gaseous Ru(CNMe), name: (methyl isocyanide)ruthenium by binary-encounter-Bethe (BEB) theory on Hartree-Fock orbitals with an ωB97M-V threshold (remark: not checked against measurements; Hartree-Fock's electronic state may differ from DFT's) → electron-impact total ionization cross section (TICS) at 8 eV 0.465 Å², electron-impact total ionization cross section (TICS) at 10 eV 1.63 Å², electron-impact total ionization cross section (TICS) at 12 eV 2.83 Å², electron-impact total ionization cross section (TICS) at 15 eV 4.62 Å², electron-impact total ionization cross section (TICS) at 20 eV 7.39 Å², electron-impact total ionization cross section (TICS) at 30 eV 11.1 Å²
gaseous Zn(iBu), name: isobutylzinc by binary-encounter-Bethe (BEB) theory on Hartree-Fock orbitals with an ωB97M-V threshold (remark: not checked against measurements) → electron-impact total ionization cross section (TICS) at 8 eV 0.245 Å², electron-impact total ionization cross section (TICS) at 10 eV 0.728 Å², electron-impact total ionization cross section (TICS) at 12 eV 1.31 Å², electron-impact total ionization cross section (TICS) at 15 eV 2.69 Å², electron-impact total ionization cross section (TICS) at 20 eV 5.65 Å², electron-impact total ionization cross section (TICS) at 30 eV 9.91 Å²
gaseous ZrOCl, name: chlorooxozirconium by binary-encounter-Bethe (BEB) theory on Hartree-Fock orbitals with an ωB97M-V threshold (remark: not checked against measurements; Hartree-Fock's electronic state may differ from DFT's) → electron-impact total ionization cross section (TICS) at 8 eV 0.158 Å², electron-impact total ionization cross section (TICS) at 10 eV 0.560 Å², electron-impact total ionization cross section (TICS) at 12 eV 0.893 Å², electron-impact total ionization cross section (TICS) at 15 eV 2.11 Å², electron-impact total ionization cross section (TICS) at 20 eV 4.28 Å², electron-impact total ionization cross section (TICS) at 30 eV 6.82 Å²
gaseous Ni(CO)2(SMe2), name: dicarbonyl(dimethyl sulfide)nickel by binary-encounter-Bethe (BEB) theory on Hartree-Fock orbitals with an ωB97M-V threshold (remark: not checked against measurements; its ionization threshold is unsure; Hartree-Fock's electronic state may differ from DFT's) → electron-impact total ionization cross section (TICS) at 8 eV 0.0794 Å², electron-impact total ionization cross section (TICS) at 10 eV 0.291 Å², electron-impact total ionization cross section (TICS) at 12 eV 0.702 Å², electron-impact total ionization cross section (TICS) at 15 eV 1.58 Å², electron-impact total ionization cross section (TICS) at 20 eV 4.24 Å², electron-impact total ionization cross section (TICS) at 30 eV 9.38 Å²
gaseous Si(SH)3, name: tris(sulfanyl)silicon by binary-encounter-Bethe (BEB) theory on Hartree-Fock orbitals with an ωB97M-V threshold (remark: not checked against measurements) → electron-impact total ionization cross section (TICS) at 8 eV 0.0580 Å², electron-impact total ionization cross section (TICS) at 10 eV 0.411 Å², electron-impact total ionization cross section (TICS) at 12 eV 1.23 Å², electron-impact total ionization cross section (TICS) at 15 eV 3.38 Å², electron-impact total ionization cross section (TICS) at 20 eV 7.14 Å², electron-impact total ionization cross section (TICS) at 30 eV 11.7 Å²
gaseous VBr, name: vanadium monobromide by binary-encounter-Bethe (BEB) theory on Hartree-Fock orbitals with an ωB97M-V threshold (remark: not checked against measurements; its ionization threshold is unsure; Hartree-Fock's electronic state may differ from DFT's) → electron-impact total ionization cross section (TICS) at 8 eV 0.119 Å², electron-impact total ionization cross section (TICS) at 10 eV 0.555 Å², electron-impact total ionization cross section (TICS) at 12 eV 1.45 Å², electron-impact total ionization cross section (TICS) at 15 eV 3.09 Å², electron-impact total ionization cross section (TICS) at 20 eV 5.16 Å², electron-impact total ionization cross section (TICS) at 30 eV 7.28 Å²
gaseous IrCp(NCMe), name: (acetonitrile)(cyclopentadienyl)iridium by binary-encounter-Bethe (BEB) theory on Hartree-Fock orbitals with an ωB97M-V threshold (remark: not checked against measurements; Hartree-Fock's electronic state may differ from DFT's) → electron-impact total ionization cross section (TICS) at 8 eV 1.11 Å², electron-impact total ionization cross section (TICS) at 10 eV 2.53 Å², electron-impact total ionization cross section (TICS) at 12 eV 4.33 Å², electron-impact total ionization cross section (TICS) at 15 eV 6.94 Å², electron-impact total ionization cross section (TICS) at 20 eV 11.8 Å², electron-impact total ionization cross section (TICS) at 30 eV 18.8 Å²
gaseous HfCl2(OMe), name: dichloro(methoxo)hafnium by binary-encounter-Bethe (BEB) theory on Hartree-Fock orbitals with an ωB97M-V threshold (remark: not checked against measurements; Hartree-Fock's electronic state may differ from DFT's) → electron-impact total ionization cross section (TICS) at 8 eV 0.0972 Å², electron-impact total ionization cross section (TICS) at 10 eV 0.417 Å², electron-impact total ionization cross section (TICS) at 12 eV 0.691 Å², electron-impact total ionization cross section (TICS) at 15 eV 2.20 Å², electron-impact total ionization cross section (TICS) at 20 eV 5.49 Å², electron-impact total ionization cross section (TICS) at 30 eV 9.94 Å²
gaseous HfF(NH2), name: amidofluorohafnium by binary-encounter-Bethe (BEB) theory on Hartree-Fock orbitals with an ωB97M-V threshold (remark: not checked against measurements; Hartree-Fock's electronic state may differ from DFT's; the spin-orbit correction may lower a closed shell slightly too much) → electron-impact total ionization cross section (TICS) at 8 eV 0.306 Å², electron-impact total ionization cross section (TICS) at 10 eV 1.15 Å², electron-impact total ionization cross section (TICS) at 12 eV 1.89 Å², electron-impact total ionization cross section (TICS) at 15 eV 2.92 Å², electron-impact total ionization cross section (TICS) at 20 eV 4.45 Å², electron-impact total ionization cross section (TICS) at 30 eV 6.50 Å²
gaseous Mo(CO)5(PH3), name: pentacarbonyl(phosphine)molybdenum by binary-encounter-Bethe (BEB) theory on Hartree-Fock orbitals with an ωB97M-V threshold (remark: not checked against measurements; Hartree-Fock's electronic state may differ from DFT's) → electron-impact total ionization cross section (TICS) at 8 eV 0.0785 Å², electron-impact total ionization cross section (TICS) at 10 eV 1.26 Å², electron-impact total ionization cross section (TICS) at 12 eV 2.36 Å², electron-impact total ionization cross section (TICS) at 15 eV 3.92 Å², electron-impact total ionization cross section (TICS) at 20 eV 7.48 Å², electron-impact total ionization cross section (TICS) at 30 eV 14.4 Å²
gaseous WCl(OH), name: chloro(hydroxo)tungsten by binary-encounter-Bethe (BEB) theory on Hartree-Fock orbitals with an ωB97M-V threshold (remark: not checked against measurements; Hartree-Fock's electronic state may differ from DFT's; a ground state's spin is unsure) → electron-impact total ionization cross section (TICS) at 8 eV 0.0313 Å², electron-impact total ionization cross section (TICS) at 10 eV 0.387 Å², electron-impact total ionization cross section (TICS) at 12 eV 0.933 Å², electron-impact total ionization cross section (TICS) at 15 eV 2.11 Å², electron-impact total ionization cross section (TICS) at 20 eV 4.42 Å², electron-impact total ionization cross section (TICS) at 30 eV 7.31 Å²
gaseous Ru(CO)2(CNMe), name: dicarbonyl(methyl isocyanide)ruthenium by binary-encounter-Bethe (BEB) theory on Hartree-Fock orbitals with an ωB97M-V threshold (remark: not checked against measurements; Hartree-Fock's electronic state may differ from DFT's) → electron-impact total ionization cross section (TICS) at 8 eV 0.397 Å², electron-impact total ionization cross section (TICS) at 10 eV 1.20 Å², electron-impact total ionization cross section (TICS) at 12 eV 2.27 Å², electron-impact total ionization cross section (TICS) at 15 eV 3.74 Å², electron-impact total ionization cross section (TICS) at 20 eV 6.81 Å², electron-impact total ionization cross section (TICS) at 30 eV 12.0 Å²
gaseous Ru(chd)(CO), name: carbonyl(1,3-cyclohexadiene)ruthenium by binary-encounter-Bethe (BEB) theory on Hartree-Fock orbitals with an ωB97M-V threshold (remark: not checked against measurements; Hartree-Fock's electronic state may differ from DFT's) → electron-impact total ionization cross section (TICS) at 8 eV 0.148 Å², electron-impact total ionization cross section (TICS) at 10 eV 0.741 Å², electron-impact total ionization cross section (TICS) at 12 eV 1.98 Å², electron-impact total ionization cross section (TICS) at 15 eV 4.29 Å², electron-impact total ionization cross section (TICS) at 20 eV 8.77 Å², electron-impact total ionization cross section (TICS) at 30 eV 15.6 Å²
gaseous Al(NH2)2, name: diamidoaluminium by binary-encounter-Bethe (BEB) theory on Hartree-Fock orbitals with an ωB97M-V threshold (remark: not checked against measurements) → electron-impact total ionization cross section (TICS) at 8 eV 0.0863 Å², electron-impact total ionization cross section (TICS) at 10 eV 0.500 Å², electron-impact total ionization cross section (TICS) at 12 eV 1.14 Å², electron-impact total ionization cross section (TICS) at 15 eV 2.17 Å², electron-impact total ionization cross section (TICS) at 20 eV 3.94 Å², electron-impact total ionization cross section (TICS) at 30 eV 6.33 Å²
gaseous Rh(MeCp)2, name: bis(methylcyclopentadienyl)rhodium by binary-encounter-Bethe (BEB) theory on Hartree-Fock orbitals with an ωB97M-V threshold (remark: not checked against measurements; Hartree-Fock's electronic state may differ from DFT's) → electron-impact total ionization cross section (TICS) at 8 eV 0.761 Å², electron-impact total ionization cross section (TICS) at 10 eV 1.81 Å², electron-impact total ionization cross section (TICS) at 12 eV 3.47 Å², electron-impact total ionization cross section (TICS) at 15 eV 6.39 Å², electron-impact total ionization cross section (TICS) at 20 eV 12.9 Å², electron-impact total ionization cross section (TICS) at 30 eV 22.8 Å²
gaseous OsMe4, name: tetramethylosmium by binary-encounter-Bethe (BEB) theory on Hartree-Fock orbitals with an ωB97M-V threshold (remark: not checked against measurements; Hartree-Fock's electronic state may differ from DFT's) → electron-impact total ionization cross section (TICS) at 8 eV 0.285 Å², electron-impact total ionization cross section (TICS) at 10 eV 1.10 Å², electron-impact total ionization cross section (TICS) at 12 eV 1.84 Å², electron-impact total ionization cross section (TICS) at 15 eV 3.73 Å², electron-impact total ionization cross section (TICS) at 20 eV 8.20 Å², electron-impact total ionization cross section (TICS) at 30 eV 14.1 Å²